When Ir(111), with a quarter layer of O in fcc hollows (2×2), after adsorbing 11.8 Cl per nm² (1.02 nm² cell) is calculated with r2SCAN+rVV10 (remark: a rebuilt layer, which a real surface needn't reach; from a provisional projection; r2SCAN+rVV10's magnetism here may be an artefact), the arithmetic mean of the Cl-Ir ICOHP over added Cl atoms bonded to 1 Ir is -3.65 eV and the avg. Cl-Ir bond order from ICOBI, added Cl on 1 Ir is 0.56.